Calculated properties

Formula & Space group & System & Theory & Remark & Result & observed \\
\hline
Al & R$\bar{3}$m & - & HSE12s & - & density of states within about 0.2 eV of the Fermi level 0.364 states/eV per atom; mean Fermi velocity 13.55 10⁵ m/s & - \\
Fe$_2$Pt$_2$PdNi intermetallic & P4mm & - & SCAN+rVV10 & - & density of states within about 0.2 eV of the Fermi level 0.820 states/eV per atom; spin polarisation near the Fermi level -64.74 %; largest spin moment on one atom 3.208 μB & - \\
Bi$_2$CuInO$_2$S$_2$ & P$\bar{4}$m2 & - & SG4 & - & density of states within about 0.2 eV of the Fermi level 0.310 states/eV per atom & - \\
MnGa$_2$Al$_6$ intermetallic & P$\bar{6}$2m & uniaxial strain ε = +2% along [0001] & DFT (LDA) & doubtful & density of states within about 0.2 eV of the Fermi level 0.348 states/eV per atom & - \\
NiAs-type BeTe & P6$_3$/mmc & - & HSE03 & - & density of states within about 0.2 eV of the Fermi level 0.112 states/eV per atom & - \\
WRu$_5$ intermetallic & P$\bar{6}$2m & at the lattice parameters of WAu$_5$ & DFT (r2SCAN) & - & density of states within about 0.2 eV of the Fermi level 1.070 states/eV per atom & - \\
Ge$_5$Si$_4$C & Imm2 & ε$_{biax}$ = +0.5% in the (001) plane & DFT (PBEsol) & - & density of states within about 0.2 eV of the Fermi level 0.128 states/eV per atom; energy relative to the unstrained cell 0.450 meV/atom; mean in-plane stress, positive in tension 0.782 GPa & - \\
AlGa$_4$N$_2$As$_3$ & R3m & ε$_{biax}$ = -1% in the (0001) plane & DFT (LDA) & - & density of states within about 0.2 eV of the Fermi level 0.074 states/eV per atom & - \\
GdCoPb5 & P4/mmm & - & PBEsol+U+SOC & - & density of states within about 0.2 eV of the Fermi level 0.655 states/eV per atom; largest spin moment on one atom 6.912 μB; largest orbital moment on one atom, in size 0.153 μB & - \\
HfTiP (hafnium titanium phosphide) & P$\bar{6}$2m & uniaxial strain ε = -0.5% along [11$\bar{2}$0] & PBEsol+SOC & - & density of states within about 0.2 eV of the Fermi level 0.879 states/eV per atom & - \\
YbFeIn$_2$ intermetallic & Cmcm & - & PBEsol+SOC & 4f moments left out & density of states within about 0.2 eV of the Fermi level 0.880 states/eV per atom; largest spin moment on one atom 2.355 μB; largest orbital moment on one atom, in size 0.111 μB & - \\
Mg4Pt2Ag & R-3m & -2.4% biaxial strain in the (0001) plane & SCAN & - & density of states within about 0.2 eV of the Fermi level 0.350 states/eV per atom & - \\
Lu4PdPtN4 & Cmmm & - & hybrid DFT (HSE06) & - & density of states within about 0.2 eV of the Fermi level 0.037 states/eV per atom & - \\
HfNiC$_2$ (hafnium nickel carbide) & P4/nmm & - & hybrid DFT (HSE06) & - & density of states within about 0.2 eV of the Fermi level 0.188 states/eV per atom; shear modulus (Hill average) 118.1 GPa; Young's modulus (Hill average) 306.1 GPa; elastic constant C11 397.8 GPa; elastic constant C12 188.8 GPa; elastic constant C13 131.5 GPa & - \\
V$_6$NiGa intermetallic & Pm$\bar{3}$ & - & DFT (r2SCAN) & - & density of states within about 0.2 eV of the Fermi level 1.123 states/eV per atom; spin polarisation near the Fermi level 34.34 %; largest spin moment on one atom 0.361 μB & - \\
Sr2IrRhZn4 & Amm2 & +3.38% shear strain between [001] and [100] & DFT (LDA) & - & density of states within about 0.2 eV of the Fermi level 0.496 states/eV per atom & - \\
CoNi$_2$Si$_2$ (cobalt nickel silicide) & I4/mmm & - & DFT (PBEsol) & - & density of states within about 0.2 eV of the Fermi level 0.741 states/eV per atom; spin polarisation near the Fermi level -9.43 %; largest spin moment on one atom 0.396 μB & - \\
GaCdCo$_2$Ir$_2$Ti$_2$ & P$\bar{4}$m2 & - & vdW-DF-C09 & - & density of states within about 0.2 eV of the Fermi level 0.399 states/eV per atom & - \\
MoPd & Pmma & - & OFR2 & - & density of states within about 0.2 eV of the Fermi level 0.811 states/eV per atom; mean Fermi velocity 3.632 10⁵ m/s & - \\
Ta$_8$Ge (tantalum germanide) & I4/mmm & at the lattice parameters of Ta$_8$Sn & hybrid DFT (HSE06) & - & density of states within about 0.2 eV of the Fermi level 0.715 states/eV per atom & - \\
FeNiAu$_2$ intermetallic & P4mm & - & DFT (PBEsol) & - & density of states within about 0.2 eV of the Fermi level 0.811 states/eV per atom; mean Fermi velocity 3.153 10⁵ m/s; spin polarisation near the Fermi level -64.40 %; largest spin moment on one atom 2.806 μB; magnetocrystalline anisotropy (positive for an easy axis) -0.128 meV/atom; magnetocrystalline anisotropy per volume (positive for an easy axis) -1.459 MJ/m³ & - \\
Tl$_2$Ni$_3$SeS & R3m & - & BEEF-vdW & - & density of states within about 0.2 eV of the Fermi level 0.879 states/eV per atom & - \\
CoFe intermetallic & Pmma & - & DFT (PBEsol) & not the ground state & density of states within about 0.2 eV of the Fermi level 1.764 states/eV per atom; mean Fermi velocity 2.158 10⁵ m/s; spin polarisation near the Fermi level 42.60 %; largest spin moment on one atom 0.875 μB & CoFe (Pm-3m): ordered moment 2.9 μB (for Fe) \\
MoIr$_2$Co intermetallic & Cmcm & - & SG4 & - & density of states within about 0.2 eV of the Fermi level 0.857 states/eV per atom & - \\